Simulation summary

Task: estimate the HSE03 result for K2Sn2S5 (C2/c).
Answer: theoretical largest spacing between adjacent energy levels near the Fermi level 2.198 eV and theoretical ε(lowest unoccupied) − ε(highest occupied) 2.198 eV
Experimentally, it has a band gap of 2.36 eV (monoclinic).

Q: What does rVV10 give for a sheet of VSnS4 (C2/m) (1 layer)?
A: The net spin moment is 0.12 μ_B/atom.

Q: What does r2SCAN+rVV10 give for Bi at the Te position in Cs2Mn3Te4 (#72) (sublattice concentration 1/16) (remark: not the ground state; doubtful: it includes the strain energy of another functional's geometry)?
A: The ΔE_sub is 1.97 eV.

Task: estimate the r2SCAN result for the (100) surface of Fe2CoNi3 (#65) (5.2-Å-thick slab).
Answer: workfunction 4.60 eV

Q: What does PBEsol give for a neutral missing Ga atom in BaAu3Ga2 (#191) (36 atoms per supercell)?
A: The near-Fermi-level density of states (DOS, window half-width ≈ 0.4 eV) is 0.439 states/eV per atom.

Q: What does r2SCAN give for Co substituting for Cu in LaCu2Sb2Se2O4 (I4/mmm) (1 in 8)?
A: The near-Fermi-level density of states (DOS, window half-width ≈ 0.4 eV) is 0.237 states/eV per atom, the electron spin polarization in an energy window around E_F is 2.31 %, the total magnetic moment per cell is 2.644 μB and the maximum site-projected spin moment is 2.196 μB.

Task: estimate the HSE06 result for Al3InGa6P10 (#1).
Answer: formation energy from the elements -0.56 eV/atom

Q: What does HSE06 give for Zn at the Si position (4-fold site) in La2Pt4InSi3 (#21) (sublattice concentration 1/9) (remark: doubtful: it includes the strain energy of another functional's geometry)?
A: The ΔE_sub is 0.04 eV.